DFT results

Compound  Case  Functional  Remark  Result
bare cubic TaN(100), distorted  C atom (in C3H9Si; bonded to 3 H and Si; C-Si 1.92 Å) of reacted SiMe3(NHSiMe3) (split into C3H10NSi (on Ta) and C3H9Si (on Ta)), coverage 0.65 per nm²  r2SCAN ΔSCF on r2SCAN+rVV10 geometries  not checked against measurements; the thin slab distorts; the surface is metastable, as it has a lower form; the slab is probably too thin, so it may be 0.4 eV off; other products may be lower  initial-state part of the C 1s shift (relative to C bonded to 3 H and Si in gaseous SiMe3(NHSiMe3), after adding the adsorbate-free surface's work function) 0.47 eV
bare, unpassivated (001) surface of the monoclinic polymorph of HfO$_{2}$  C atom (in C5H7O2; bonded to O and 2 C; one of 2 alike) of reacted acetylacetone (enol) (split into C5H7O2 (on Hf) and H (on O)), adsorbed at a surface density of 0.95 × 10¹⁴ per cm²  r2SCAN ΔSCF on r2SCAN+rVV10 geometries  not checked against measurements; the surface is metastable, as it has a lower form; other products may be lower  initial-state part of the C 1s shift (relative to C bonded to O and 2 C in gaseous Hacac, C-O 1.25 Å, C-C 1.43 to 1.50 Å) 1.76 eV
Al$_{2}$O$_{3}$ (amorphous, 7.2 surface F per nm²)  C atom (in CF; bonded to F, and to O and Al of the surface) of reacted CF2 (split into CF (on Al and O) and F (on Al)), adsorbed at a surface density of 0.90 × 10¹⁴ per cm²  r2SCAN ΔSCF on r2SCAN+rVV10 geometries  not checked against measurements; one small patch, and a learned potential made the glass; the surface is metastable, as it has a lower form; other products may be lower  C 1s XPS shift due to initial-state effects, relative to C with 2 bonded F neighbors in CF$_{2}$ vapor 0.33 eV
α-cristobalite SiO2(101) with 4.9 single silanols per nm²  C atom (in C10H28GeO2SbSi2; bonded to 3 H and C; one of 2 alike) of the adsorbed product of the step O-Ge(OEt)3* + Sb(SiMe3)3 → O-Ge(OEt)2(Sb(SiMe3)2)* + SiMe3(OEt) (earlier: Ge(OEt)4 binds at O-H and loses OEt as EtOH), coverage 0.61 per nm²  r2SCAN ΔSCF on r2SCAN+rVV10 geometries  not checked against measurements; the product may have lower forms  initial-state part of the C 1s shift (relative to C bonded to 3 H and C in gaseous Ge(OEt)4) 0.65 eV
bare (0001) β-Si$_{3}$N$_{4}$  C atom (bonded to H and 2 C; C-C 1.38 to 1.42 Å) of intact adsorbed HfCp(NMe2)3, adsorbed at a surface density of 0.67 × 10¹⁴ per cm²  r2SCAN ΔSCF on r2SCAN+rVV10 geometries  not checked against measurements; the surface is metastable, as it has a lower form; partly dissociated, with a bond stretched by over 18%; at best metastable, as a reacted form is lower  initial-state part of the C 1s shift (relative to C bonded to H, 2 C and Hf in gaseous HfCp(NMe2)3) 1.65 eV